First-principles data

Re3MoS5Se3 [Pm] was studied in PET-OMat-S (machine-learned potential) (remark: doubtful: it includes the strain energy of another functional's geometry), where its formation energy referenced to the Pm phases of Mo4S5Se3 and Re4S5Se3 equals 15.08 meV atom⁻¹.

Within BLYP, ReMo3S5Se3 [Pm] (remark: doubtful: it includes the strain energy of another functional's geometry) is found to have a formation energy referenced to the Pm phases of Mo4S5Se3 and Re4S5Se3 of 26.32 meV atom⁻¹.